First-principles data

We ran HSE06 on cubic Y3AlO (Pm-3m, #221) and found that its lowest optical phonon at the zone centre (negative if imaginary) is 155.5 cm⁻¹. When tetragonal Pt3Pd (I4/mmm, #139) (biaxially strained by +1.5% in the (001) plane) is calculated with r2SCAN, the lowest optical phonon at the zone centre (negative if imaginary) is 108.3 cm⁻¹. When orthorhombic NbCuNi6 (Cmmm, #65) (biaxially strained by -2% in the (001) plane) is calculated with PBEsol, the lowest optical phonon at the zone centre (negative if imaginary) is 107.4 cm⁻¹. When SiGe (P3m1) is calculated with GFN1-xTB (tight binding), the lowest optical phonon at the zone centre (negative if imaginary) is 48.64 cm⁻¹. When orthorhombic calcium orthosilicate (Ca2SiO4) (Pbam, #55) is calculated with r2SCAN (remark: doubtful: two programs disagree under PBEsol), the lowest optical phonon at the zone centre (negative if imaginary) is -208.9 cm⁻¹. When tetragonal CsCl2 (I4/mmm, #139) is calculated with r2SCAN, the lowest optical phonon at the zone centre (negative if imaginary) is 21.41 cm⁻¹, the mean electronic relative permittivity is 2.966, the long-wavelength refractive index (mean over directions) is 1.722 and the birefringence (extraordinary less ordinary index) is 0.633. We ran HSE06 on L12 CrPt3 (Pm-3m) and found that its lowest optical phonon at the zone centre (negative if imaginary) is 124.4 cm⁻¹. When cubic Cr2Co (Fd-3m, #227) is calculated with r2SCAN, the lowest optical phonon at the zone centre (negative if imaginary) is 145.6 cm⁻¹. When orthorhombic Ag2In (Cmcm, #63) (biaxially strained by -1.5% in the (001) plane) is calculated with HSE06, the lowest optical phonon at the zone centre (negative if imaginary) is 54.82 cm⁻¹. When orthorhombic Hf2NbCN2 (Imm2, #44) is calculated with PBEsol, the lowest optical phonon at the zone centre (negative if imaginary) is 132.6 cm⁻¹, the electron-phonon coupling constant λ is 0.815 and the electrons' mean free path at 300 K is 3.684 nm. When trigonal ordered W0.5Mo0.5S1.75Se0.25 (P3m1, #156) (biaxially strained by +0.75% in the (0001) plane) is calculated with HSE06+D3(BJ), the lowest optical phonon at the zone centre (negative if imaginary) is 23.60 cm⁻¹. We ran PBEsol on orthorhombic HgCd2Sn2Te5 (Imm2, #44) (at the lattice parameters of HgPb2Sn2Te5) and found that its lowest optical phonon at the zone centre (negative if imaginary) is 13.68 cm⁻¹. We ran HSEsol on tetragonal CaRhGeSi2 (I4mm, #107) and found that its lowest optical phonon at the zone centre (negative if imaginary) is 119.6 cm⁻¹. We ran r2SCAN on SnTi3CGe3 (P3m1) and found that its lowest optical phonon at the zone centre (negative if imaginary) is -92.01 cm⁻¹. We ran PBEsol on rhombohedral ordered In0.5Ga0.5N (R3m, #160) and found that its lowest optical phonon at the zone centre (negative if imaginary) is 62.67 cm⁻¹. When orthorhombic CN (Pnnm, #58) is calculated with PBEsol+D3, the lowest optical phonon at the zone centre (negative if imaginary) is 296.0 cm⁻¹. When Pd2Cu2InSn (I4mm) (+0.8% biaxial strain in the (110) plane) is calculated with r2SCAN, the lowest optical phonon at the zone centre (negative if imaginary) is 69.53 cm⁻¹. When monoclinic Ba4AgAs (P2/m, #10) is calculated with vdW-DF2, the lowest optical phonon at the zone centre (negative if imaginary) is 11.11 cm⁻¹. When monoclinic Na2ZnGeSeS3 (Cm, #8) is calculated with r2SCAN, the lowest optical phonon at the zone centre (negative if imaginary) is 77.73 cm⁻¹, the mean electronic relative permittivity is 4.776 and the long-wavelength refractive index (mean over directions) is 2.185. We ran r2SCAN on chalcopyrite silver gallium ditelluride (shear strain of +2.4% between the [100] and [001] directions) and found that its lowest optical phonon at the zone centre (negative if imaginary) is 30.27 cm⁻¹. When tetragonal ordered CoS0.5Te0.5 (P-4m2, #115) is calculated with PET-OMat-S (machine-learned potential), the lowest optical phonon at the zone centre (negative if imaginary) is 87.89 cm⁻¹. When KAuSe2 (P4/mbm) (-3% biaxial strain in the (100) plane) is calculated with PBEsol, the lowest optical phonon at the zone centre (negative if imaginary) is 22.50 cm⁻¹. We ran r2SCAN on tetragonal FePdCu2 (P4mm, #99) (+2% [100] uniaxial strain) and found that its lowest optical phonon at the zone centre (negative if imaginary) is 117.1 cm⁻¹. When NaCaSeCl (R3m) is calculated with PBEsol, the lowest optical phonon at the zone centre (negative if imaginary) is 101.2 cm⁻¹, the mean electronic relative permittivity is 3.902, the mean lattice thermal conductivity at 300 K is 1.511 W/(m K), the lattice thermal conductivity across the c axis at 300 K is 1.809 W/(m K), the lattice thermal conductivity along the c axis at 300 K is 0.916 W/(m K) and the mean lattice thermal conductivity at 300 K with a single isotope of each element is 1.521 W/(m K).